HSE06 run on GeS2 (I-42d, #122), Bi_S, 1 of 20 replaced finished: substitution energy = 1.53 eV
PET-OMAD-S (machine-learned potential) run on LaY2ScP4 (P2/m), Sn substituting for P (next to 1 La, 2 Sc and 3 Y), 1 in 16 finished: substitution energy = 2.39 eV
r²SCAN run on TaMnGe (P-62m), W substituting for Ta, 1 in 9 (remark: doubtful: it includes the strain energy of another functional's geometry) finished: substitution energy = 1.00 eV
r²SCAN run on Sr4IrO6 (R-3c, #167), P_O, 1 of 24 replaced finished: substitution energy = 4.32 eV
PET-OMat-S (machine-learned potential) run on PdAl (P213), Co substituting for Pd, 1 in 16 finished: substitution energy = 1.08 eV
HSE06 run on D0c Pt3Al, Sb_Al, 1 of 8 replaced (remark: doubtful) finished: substitution energy = 1.87 eV
PET-OMAD-S (machine-learned potential) run on Hg2SiS4 (I-4, #82), Bi_Hg (site 2 of 2), 1 of 10 replaced finished: substitution energy = 0.40 eV
mBEEF run on Nb3In (Pm-3n, #223), Re_In, 1 of 8 replaced (remark: doubtful: it includes the strain energy of another functional's geometry) finished: substitution energy = -0.86 eV